DFT results

At the LAK level, SnSiC2 (P-4m2) shows a mixing enthalpy with respect to F-43m SnC and F-43m SiC of 139.4 meV/atom.